Computed values

## AlB2N3 [P-4m2, no. 115], +1% biaxial strain in the (001) plane
HSE06 results
theoretical energy gap: 3.59 eV

## BaSrAg2Se3 [Cm]
LDA results
theoretical energy gap: 0.74 eV

## graphite (C) [P63/mmc, no. 194], +2.4% shear strain between [11-20] and [0001]
HSE03 results
theoretical energy gap: 0.00 eV
measured: unstrained C (graphite, P63/mmc): band gap = 0.0 eV (0 K)

## Ga3NiSc2 [P3m1, no. 156]
vdW-DF2 results
theoretical energy gap: 0.00 eV